r2SCAN predicts that the (010) surface of BaB5O4 in Pmn21 has an E_surf of 1.38 J/m2.
r2SCAN gives W9C in C2/m a ΔH_f of 0.04 eV/atom.
HSE06+D3 gives Sb2SiSe5 in P-1 a computed lowest direct bandgap of 1.73 eV and a D_calc of 5.45 g/cm³.
r2SCAN+rVV10 gives Ag3InGeO5 in P-1 a ΔH_f of -1.11 eV/atom.
r2SCAN gives Mn2Al9 in P21/c a bulk modulus B of 75 GPa.
r2SCAN+U gives copper(I) ferrite in I41cd a D_calc of 4.17 g/cm³ and an energy above the lowest-energy combination of other phases of 194 meV atom⁻¹. Experiment gives CuFeO2 (delafossite, R-3m) a density of 5.52 g/cm³ (calculated from cell of artificial material, X-ray density).
r2SCAN predicts that CZGeS in Pc has a D_calc of 4.40 g/cm³, an energy above the lowest-energy combination of other phases of -2 meV atom⁻¹ and an E_coh of 3.68 eV/atom. Experimentally, Cu2ZnGeS4 (orthorhombic, Pmn21) has a density of 4.34 g/cm³ (experimental density).
PBEsol gives a (015)-oriented surface of CrTh2N3 in Immm an E_surf of 1.85 J/m2.
r2SCAN+rVV10 predicts that CrFe3As3 in P63/mmc has a net magnetic moment μ of 1.53 Bohr magnetons per atom.
r2SCAN gives Co3Ni7 in C2/m a computed E_gap of 0.00 eV.
r2SCAN predicts that Ag4TaSb3O12 in R3m has a net magnetic moment μ of 0.00 Bohr magnetons per atom.
r2SCAN predicts that Nb2Cu2B in R-3m has a volume per atom of 14.2 Å³ per atom.
r2SCAN predicts that AcScHfO5 in Pbam has a volume per atom of 14.4 Å³ per atom.
r2SCAN predicts that Sr2GeO3 in P63cm has a net magnetic moment μ of 0.00 Bohr magnetons per atom.
r2SCAN predicts that Nb2MoZn6 in Cmc21 has a ΔH_f of -0.19 eV/atom.
r2SCAN+rVV10 gives a (211)-oriented surface of lithium hydride in F-43m an E_surf of 0.74 J/m2.